Calculated properties

Compound; Space group; System; Functional; Remark; Valence band maximum below the vacuum level [eV]
β-strontium cyanamide (11-20) surface; -; 3.9 Å film; r2SCAN+rVV10; -; 4.88
BiInSb2Te6; -; 2D form; MS2; doubtful; 5.13
orthorhombic magnesium ditelluride (MgTe2); Pnnm, orthorhombic; (0 1 0)-oriented surface, 17.6 Å film; HISS+SOC; -; 5.38
ScAgTe2; P-421m; (101) surface, 15.1 Å film; BEEF-vdW; -; 5.27
TlGaSe2; I4/mcm; (100) surface, 11.9 Å film; DFT (r2SCAN); -; 6.01
Cs4PtO4; C2/m; (010) surface, 6.6 Å film; DFT (PBEsol); -; 1.66
trigonal Cd2S2TeZn (11-20) surface; P3m1, trigonal; 10.4 Å film; hybrid DFT (HSE06); -; 5.67
trigonal thallium hexafluorogermanate (Tl2GeF6); P-3m1, trigonal; (11-20)-oriented surface, 5.8 Å film; DFT (PBEsol); -; 7.55
InNbO3; -; neutral niobium vacancy in a sheet, 30-atom cell; hybrid DFT (HSE06); doubtful; 6.17
monoclinic AuBr4Tl; C2/m, monoclinic; 2D form, 1 layer; hybrid DFT (HSE06); -; 7.17
Ag2ZrCl6; R-3; (0001) surface, 11.7 Å film; HSE12s; -; 8.33
monoclinic CuS3SrY (0 1 0) surface; P2_1/m, monoclinic; 7.7 Å film; DFT (PBEsol); -; 4.76
orthorhombic chromium sulfide chloride (CrSCl); Pmmn, orthorhombic; 2D form, 2 layers; DFT (r2SCAN); -; 6.81
tetragonal Ag2BeSe4Sn (1 0 0) surface; I-4, tetragonal; 5.9 Å film; N12-SX; -; 5.50
rhombohedral HSe2Ta; R3m, rhombohedral; 2D form, 3 layers; rev-vdW-DF2; doubtful; 5.74
rhombohedral AsCaClZn; R-3m, rhombohedral; 2D form, 1 layer; rVV10; -; 4.92
orthorhombic Ca2O4Zr (1 0 0) surface; Pbam, orthorhombic; 8.5 Å film; r2SCAN+D3(BJ)-ATM; -; 5.86
cubic Cs2H6Si (1 1 0) surface; Fm-3m, cubic; 5.9 Å film; hybrid DFT (HSE06); -; 4.78
monoclinic PdPtSe2Te2 (0 1 0) surface; P2_1/c, monoclinic; 6.5 Å film; TASK; -; 5.23
monoclinic S2SnSr (1 0 0) surface; P2_1/m, monoclinic; 4.2 Å film; SCAN+rVV10; -; 4.61
InAlPAs; Cm; (010) surface, 6.1 Å film; sX-LDA; -; 5.77
monoclinic Pb3SSe2 (0 1 0) surface; C2/c, monoclinic; 19.2 Å film; DFT (LDA); -; 4.72
hexagonal Se2SnZn; P6_3mc, hexagonal; 2D form, 2 layers; DFT (LDA); doubtful; 6.32
tetragonal barium copper sulfur fluoride (BaCuSF); P4/nmm, tetragonal; (1 0 0)-oriented surface, 16.1 Å film; hybrid DFT (HSE06); -; 3.98